Simulation summary

When a Ga atom (bonded to 5 O at 1.84 to 2.17 Å) in amorphous indium gallium oxide with an atomic In:Ga ratio of 1:2 (defect-free, quenched sample 6) is calculated with r²SCAN with semicore states (remark: such values missed their lab check; a learned potential made the glass), the gallium-71 quadrupolar coupling C_Q is -14.0 MHz. We ran LAK on r²SCAN geometries on a Ga atom (bonded to 4 O; 3.30 Å from the defect) at an O vacancy (charge 0; the missing O was bonded to 1 In, 1 Ga and 1 Zn; nearest metals Zn at 1.5 Å, In at 1.6 Å, Ga at 2.6 Å, Ga at 3.3 Å and In at 3.7 Å) in amorphous InGaZnO4 (cooled at 3 K/ps) (remark: such values missed their lab check; a learned potential made the glass) and found that its gallium-71 quadrupolar coupling C_Q is 23.8 MHz. When a Ga atom (bonded to 4 O; 3.58 Å from the defect) at interstitial H (charge -1; as H on metal; nearest metals Zn at 1.7 Å, Ga at 1.7 Å, Zn at 2.6 Å, Ga at 3.2 Å and In at 3.3 Å) in a-InGaZnO (In:Ga:Zn = 1:1:2) is calculated with HSE06 on r²SCAN geometries (remark: such values missed their lab check; a learned potential made the glass; usually not the lowest form at this charge; includes a lasting rearrangement of the glass; the sign means little, as η is near 1), the gallium-71 quadrupolar coupling C_Q is -16.5 MHz. We ran r2SCAN on a Ga atom (bonded to 4 O; 3.95 Å from the defect) at an O vacancy (charge 0; the missing O was bonded to 1 In and 2 Ga; nearest metals In at 1.8 Å, Ga at 1.8 Å, Ga at 3.0 Å, Ga at 3.1 Å and Ga at 3.5 Å) in amorphous In-Ga oxide (In:Ga = 1:5) (remark: such values missed their lab check; a learned potential made the glass) and found that its gallium-71 quadrupolar coupling C_Q is 17.0 MHz and its η (EFG) is 0.86. When a Ga atom (bonded to 4 O; 3.72 Å from the defect) at interstitial H (charge -1; as H on metal; nearest metals Zn at 1.7 Å, Ga at 1.8 Å, Zn at 3.1 Å, Zn at 3.2 Å and Ga at 3.2 Å) in amorphous gallium zinc oxide with an atomic Ga:Zn ratio of 1:1 is calculated with HSE06 on r²SCAN geometries (remark: such values missed their lab check; a learned potential made the glass; usually not the lowest form at this charge), the gallium-71 quadrupolar coupling C_Q is 27.9 MHz. When a Ga atom (bonded to 4 O at 1.84 to 1.90 Å) in amorphous gallium zinc oxide with an atomic Ga:Zn ratio of 5:1 (defect-free, quenched sample 5) is calculated with r²SCAN with semicore states (remark: such values missed their lab check; a learned potential made the glass), the gallium-71 quadrupolar coupling C_Q is 22.7 MHz. When a Ga atom (bonded to 4 O; 3.16 Å from the defect) at interstitial H (charge -1; as H on metal; nearest metals Ga at 1.5 Å, Ga at 2.4 Å, Ga at 3.1 Å, Ga at 3.2 Å and Ga at 3.3 Å) in amorphous-phase Ga2O3 is calculated with HSE06 on r²SCAN geometries (remark: such values missed their lab check; a learned potential made the glass; usually not the lowest form at this charge), the gallium-71 quadrupolar coupling C_Q is -14.1 MHz. We ran r2SCAN on a Ga atom (bonded to 4 O; 3.28 Å from the defect) at an O vacancy holding one H (charge +1; as H on metal; the missing O was bonded to 2 Ga and 2 Zn; nearest metals Zn at 1.8 Å, Ga at 1.9 Å, Ga at 2.4 Å, Zn at 2.4 Å and Ga at 3.5 Å) in a-InGaZnO (In:Ga:Zn = 1:3:6) (remark: such values missed their lab check; a learned potential made the glass) and found that its gallium-71 quadrupolar coupling C_Q is -17.7 MHz and its η (EFG) is 0.80. We ran r²SCAN with semicore states on a Ga atom (bonded to 4 O at 1.81 to 1.91 Å) in a-InGaZnO (In:Ga:Zn = 1:4:1) (defect-free, quenched sample 5) (remark: such values missed their lab check; a learned potential made the glass) and found that its gallium-71 quadrupolar coupling C_Q is 20.4 MHz. When a Ga atom (bonded to 5 O; to 4 O without the defect; 2.26 Å from the defect) at interstitial H (charge -1; as a hydroxyl; nearest metals Ga at 2.3 Å, Ga at 2.3 Å, Zn at 2.8 Å, Zn at 3.0 Å and In at 3.0 Å) in a-InGaZnO (In:Ga:Zn = 1:2:1) is calculated with LAK on r²SCAN geometries (remark: such values missed their lab check; a learned potential made the glass; metals trap two of the electrons, and in HSE06 such forms are almost never as stable as charge +1; includes a lasting rearrangement of the glass), the gallium-71 quadrupolar coupling C_Q is -13.1 MHz. When a Ga atom (neighbours O at 1.88, 1.99, 2.03 and 2.06 Å; H at 1.58 Å; nearest metal Zn at 2.92 Å; 1.58 Å from the defect) at an O vacancy holding one H (charge +1; as H on metal; the missing O was bonded to 1 In and 2 Ga; nearest metals Ga at 1.9 Å, Ga at 2.2 Å, In at 2.8 Å, In at 3.4 Å and In at 3.5 Å) in a-InGaZnO (In:Ga:Zn = 3:1:1) is calculated with HSE06 on r²SCAN geometries (remark: such values missed their lab check; a learned potential made the glass), the gallium-71 quadrupolar coupling C_Q is -33.0 MHz and the η (EFG) is 0.41. When a Ga atom (with a share of the trapped electrons; neighbours O at 1.84, 1.93 and 2.01 Å; nearest metal Zn at 2.39 Å; 1.67 Å from the defect) at an O vacancy with one H 3.5 Å away (charge -1; as H on metal; the missing O was bonded to 1 Ga and 3 Zn; the metals nearest to the vacant site are Zn at 1.5 Å, Ga at 1.7 Å, Zn at 2.0 Å, In at 3.3 Å and Ga at 3.5 Å) in a-InGaZnO (In:Ga:Zn = 3:2:1) is calculated with HSE06 on r²SCAN geometries (remark: such values missed their lab check; a learned potential made the glass; metals trap two of the electrons, and in HSE06 such forms are almost never as stable as charge +1), the gallium-71 quadrupolar coupling C_Q is -31.2 MHz and the η (EFG) is 0.85. When a Ga atom (neighbours O at 1.85, 1.92, 1.93, 1.93 and 2.07 Å; nearest metal Ga at 2.88 Å; 2.37 Å from the defect) at interstitial H (charge +1; as a hydroxyl; nearest metals Zn at 2.4 Å, Ga at 2.4 Å, Ga at 2.5 Å, Zn at 2.6 Å and Ga at 2.7 Å) in amorphous gallium zinc oxide with an atomic Ga:Zn ratio of 2:1 is calculated with LAK on r²SCAN geometries (remark: such values missed their lab check; a learned potential made the glass), the gallium-71 quadrupolar coupling C_Q is -10.4 MHz and the η (EFG) is 0.81. When a Ga atom (bonded to 5 O at 1.84 to 2.11 Å) in a-InGaZnO (In:Ga:Zn = 2:3:1) (defect-free, quenched sample 5) is calculated with r²SCAN with semicore states (remark: such values missed their lab check; a learned potential made the glass; the sign means little, as η is near 1), the gallium-71 quadrupolar coupling C_Q is -6.7 MHz. When a Ga atom (bonded to 4 O at 1.82 to 2.00 Å) in amorphous In-Ga oxide (In:Ga = 2:1) (defect-free, quenched sample 6) is calculated with r²SCAN with semicore states (remark: such values missed their lab check; a learned potential made the glass), the gallium-71 quadrupolar coupling C_Q is -35.0 MHz. When a Ga atom (bonded to 4 O at 1.80 to 1.94 Å) in amorphous indium gallium oxide with an atomic In:Ga ratio of 1:1 (defect-free, quenched sample 5) is calculated with r²SCAN with semicore states (remark: such values missed their lab check; a learned potential made the glass), the gallium-71 quadrupolar coupling C_Q is -30.4 MHz. We ran r2SCAN on a Ga atom (bonded to 4 O; to 5 O without the defect; 2.21 Å from the defect) at an O vacancy (charge 0; the missing O was bonded to 2 In and 2 Ga; nearest metals In at 1.9 Å, Ga at 2.1 Å, Ga at 2.2 Å, In at 2.4 Å and Zn at 2.9 Å) in a-InGaZnO (In:Ga:Zn = 2:1:2) (remark: such values missed their lab check; a learned potential made the glass; it may ionize in a larger cell; the sign means little, as η is near 1) and found that its gallium-71 quadrupolar coupling C_Q is 15.7 MHz and its η (EFG) is 0.96. When a Ga atom (bonded to 4 O; 3.77 Å from the defect) at an O vacancy holding two H (charge 0; as two H on metals; the missing O was bonded to 1 Ga and 3 Zn; nearest metals Ga at 1.6 Å, Zn at 2.1 Å, Zn at 2.2 Å, Zn at 3.0 Å and Zn at 3.5 Å) in amorphous gallium zinc oxide with an atomic Ga:Zn ratio of 1:5 is calculated with HSE06 on r²SCAN geometries (remark: such values missed their lab check; a learned potential made the glass; includes a lasting rearrangement of the glass), the gallium-71 quadrupolar coupling C_Q is 16.9 MHz.